Calculated properties

PtCuAl₄ (space group R3̄m)
functional: DFT-HSE06
bulk modulus: 114 GPa

WMoN (space group P4/nmm)
functional: PBEsol+DMFT
largest lasting moment of a d shell in the paramagnet: 0.015 μB
largest instantaneous moment of a d shell: 1.708 μB
mass enhancement of the quasiparticles: 1.043

Cs₂VI₃F (space group Immm)
functional: DFT-PBEsol
remark: without LO-TO splitting
top optical phonon: 282 cm⁻¹

BaSrCdB2O6 (space group Cm)
functional: DFT-r2SCAN
remark: without LO-TO splitting
top optical phonon: 1250 cm⁻¹

Ti₃Sn (space group Pm3̄m), under biaxial strain of -0.8% in the (001) plane
functional: DFT-PBEsol
computed band gap: 0.00 eV

ZrAsSe (space group Immm)
functional: DFT-PBEsol
remark: without LO-TO splitting
top optical phonon: 257 cm⁻¹

Ga₂Sb₂Te₅Se (space group Cm)
functional: rVV10
volume: 33.6 Å³ per atom

La₄SnP (space group P4/mmm)
functional: DFT-PBEsol
computed band gap: 0.00 eV